Formula; Space group; Method; K0 [GPa]
rhombohedral MgCd₄S₂Se₃; R3m, no. 160; Hartree-Fock; 51
cubic Sr₄In₆O₁₂Te; I-43m, no. 217; MACE-MPA-0 (machine-learned potential); 54